Simulation summary

According to DFT-r2SCAN, a Sb2 Sr1 Zn2(10-11) slab (P-3m1) has a surface energy per unit area of 0.33 J/m².
According to DFT-r2SCAN, a Ca3 O7 Zr2(1 1 0) slab (I4/mmm) (remark: perhaps lowered by a distortion) has a surface energy per unit area of 2.83 J/m².
At the r2SCAN+rVV10 level, an Ag2 Ge1 Hg1 S3 Te1(1 1 1) slab (Cm) shows a surface energy per unit area of 0.41 J/m².
At the DFT-r2SCAN level, a La12 Ni6 Zn1(1 0 0) slab (Im-3) (without spin polarization) shows a surface energy per unit area of 0.90 J/m².
At the DFT-r2SCAN level, the (211) surface of YCu4Si2 (P42/mnm) shows a surface energy per unit area of 1.44 J/m².
According to r2SCAN+rVV10, a B1 S1 Se2 Tl3(0 0 1) slab (P2_1/m) has a surface energy per unit area of 0.26 J/m².
At the r2SCAN+U level, an O4 Ti1 V2(3 1 0) slab (Fd-3m) shows a surface energy per unit area of 1.67 J/m².
According to DFT-r2SCAN, the (0001) surface of Lu3Mn3Ga2Si (P-62m) has a surface energy per unit area of 1.68 J/m².
At the DFT-r2SCAN level, the (01-12) surface of Mg2Pd3In (R-3m) shows a surface energy per unit area of 1.07 J/m².
According to r2SCAN+rVV10, a Ca1 La2 Sb2(1 1 2) slab (I4/mmm) has a surface energy per unit area of 0.71 J/m².
At the DFT-r2SCAN level, the (20-21) surface of Ta2MnFe3 (P63/mmc) shows a surface energy per unit area of 2.80 J/m².
At the r2SCAN+rVV10 level, the (0001) surface of Mg2Al2Se4S (P3m1) shows a surface energy per unit area of 0.12 J/m².
At the DFT-r2SCAN level, the (112) surface of Sr8Bi4OF2 (I4/mmm) shows a surface energy per unit area of 0.54 J/m².
According to DFT-r2SCAN, an Os1 Sc5 Zn4(10-14) slab (R-3m) has a surface energy per unit area of 1.51 J/m².
At the DFT-r2SCAN level, the (100) surface of pyrochlore Lu2Ti2O7 (Fd-3m) shows a surface energy per unit area of 1.59 J/m².
At the DFT-r2SCAN level, a Cd1 Cu2 Se3 Si1 Te1(1 1 -2) slab (Cm) shows a surface energy per unit area of 0.41 J/m².
According to DFT-r2SCAN, a C5 Hf2 In4(0001) slab (R-3m) has a surface energy per unit area of 0.34 J/m².
According to DFT-r2SCAN, a Co1 Fe3 Nb2(10-12) slab (P6_3/mmc) has a surface energy per unit area of 2.74 J/m².
According to DFT-r2SCAN, a Ca1 Lu2 O4(0 0 1) slab (Pnma) has a surface energy per unit area of 1.09 J/m².
At the DFT-r2SCAN level, an ordered Mg0.4Cd0.2Zn0.4S(1 0 1) slab (I-4m2) shows a surface energy per unit area of 0.66 J/m².
According to r2SCAN+rVV10, an In4 Mg1 Ni1(1 0 1) slab (P4/mmm) (without spin polarization) has a surface energy per unit area of 0.86 J/m².
At the DFT-r2SCAN level, an Os1 P1 S1(1 0 0) slab (P2_1/c) shows a surface energy per unit area of 1.31 J/m².
According to DFT-r2SCAN, the (10-12) surface of alpha-Zr (P63/mmc) has a surface energy per unit area of 1.84 J/m². Experiment gives Zr (α (hcp), P63/mmc) a mean surface energy of 1.9 J/m².
At the DFT-r2SCAN level, the (201) surface of BaPd2Bi (Pnma) shows a surface energy per unit area of 0.59 J/m².
According to DFT-r2SCAN, a Bi1 O4 Sc1(0 1 0) slab (Cmmm) has a surface energy per unit area of 0.71 J/m².
At the DFT-r2SCAN level, the (10-11) surface of BaCa2P2 (P-3m1) shows a surface energy per unit area of 0.51 J/m².
At the DFT-r2SCAN level, a Cu4 Er3 Ge4(0 0 1) slab (Immm) shows a surface energy per unit area of 1.62 J/m².
At the DFT-r2SCAN level, an alpha-lithium aluminate(10-17) slab shows a surface energy per unit area of 1.25 J/m².
At the DFT-r2SCAN level, a CsCl-type osmium monosilicide(1 1 0) slab shows a surface energy per unit area of 1.89 J/m².
At the r2SCAN+rVV10 level, the (010) surface of C2F6 (C2/m) shows a surface energy per unit area of 0.09 J/m².
According to DFT-r2SCAN, the (101) surface of Ag2ZnGeTe4 (I-4) has a surface energy per unit area of 0.29 J/m².
At the DFT-r2SCAN level, an Al2 B1 Fe5(1 1 0) slab (I4/mcm) shows a surface energy per unit area of 1.75 J/m².